K2Ni(NO3)4 (#9); r²SCAN+U; EFG V_zz (Ni): 1.78 ×10²¹ V/m²; η_Q(Ni): 0.36; magnitude of the Ni quadrupole coupling constant: 6.96 MHz; position of the highest-frequency peak in the nickel NQR spectrum: 3.56 MHz
Rb3Cd2SbO6 (#12); r2SCAN meta-GGA; closest Sb–O contact distance: 2.04 Å; closest Cd–O contact distance: 2.35 Å; closest Rb–O contact distance: 2.77 Å
YNi4Sn12 (Im-3); r2SCAN meta-GGA; D(E_F) with spin-orbit interaction: 0.36 per eV per atom
Ag2OsBr6 (#148); r²SCAN+rVV10; net magnetization: 0.0 μB/atom
Cs2Pr2ZrSe6 (#12); r²SCAN+rVV10; average Bader charge of Cs: 0.80 e; average Bader charge of Pr: 1.88 e; average Bader charge of Zr: 2.10 e; average Bader charge of Se: -1.24 e
Ba3Au4 (#63); r2SCAN meta-GGA; shortest Au–Au distance: 3.05 Å; closest Ba–Au contact distance: 3.30 Å
Sc2Te3 (#163); r²SCAN+rVV10; computed band gap: 0.5 eV
C14H8F12FeP2 (#15); r²SCAN+rVV10; EFG V_zz (Fe): 11.1 ×10²¹ V/m²; η_Q(Fe): 0.29; EFG V_zz (P): -14.1 ×10²¹ V/m²; η_Q(P): 0.27